Computed values

According to PBEsol, rhombohedral MgPbPAs (R3m) has a density of 5.076 g/cm³, a mean distance to the nearest neighbour of 2.582 Å, a lattice constant a of 4.306 Å, a lattice constant c of 20.63 Å and a mean distance from the Pb site to its 4 nearest neighbours of 2.696 Å.
At the PBE+D3(BJ) level, trigonal Al2SeS (P-3m1) shows a shear modulus (Hill average) of 19.58 GPa, a Young's modulus (Hill average) of 48.94 GPa, an elastic constant C11 of 101.4 GPa, an elastic constant C12 of 26.95 GPa and an elastic constant C13 of 9.76 GPa.
At the PBEsol level, trigonal HfZrN2 (P-3m1) shows a density of states within about 0.4 eV of the Fermi level of 0.319 states/eV per atom.
At the PBEsol level, cubic BAs (F-43m) shows a lattice constant a of 4.778 Å, a density of 5.222 g/cm³, a mean distance to the nearest neighbour of 2.069 Å, a shortest distance from As to its first shell of neighbours of 2.069 Å and a longest distance from As to its first shell of neighbours of 2.069 Å. Experimentally, it has a = 4.783 Å (zincblende, single crystal) and a density of 5.22 g/cm³ (zincblende, 300 K).
At the PBEsol level, L10 TiGa (P4/mmm) (+2.4% uniaxial strain along [001]) (remark: without LO-TO splitting) shows a highest zone-center phonon of 262 cm⁻¹.
At the vdW-DF level, trigonal HfTi2W3N6 (P3m1) (+1% (0001) biaxial strain) shows a density of states within about 0.4 eV of the Fermi level of 0.395 states/eV per atom.
At the r2SCAN+rVV10 level, tetragonal TiWAl2 (P4/mmm) shows a formation energy of -0.2 eV per atom.
According to PBEsol, a sheet of PbO has a hole mass (harmonic mean over directions) of 1.485 m_e.
According to PBEsol, monoclinic ZrMoO5 (Pm) (+1% (010) biaxial strain) has a longest distance from O to its first shell of neighbours of 2.194 Å and a strain normal to the (010) plane of -0.191 %.
According to LDA, orthorhombic NiGe (Pnma) (+1.12% shear strain between [001] and [010]) (remark: doubtful: the k-mesh, or the interpolation on it, may be too coarse) has a density of states within about 0.2 eV of the Fermi level of 0.268 states/eV per atom.
According to MACE-MPA-0 (machine-learned potential), monoclinic InGa5N6 (Cm) has a volume of 12 Å³ per atom.
According to PBEsol, rhombohedral CuAlO2 (R3m) (remark: doubtful: the cell is unstable against strain in DFT) has an elastic constant C11 of 130.0 GPa, an elastic constant C12 of 131.8 GPa, an elastic constant C13 of 85.16 GPa, an elastic constant C33 of 146.8 GPa and an elastic constant C44 of -40.94 GPa.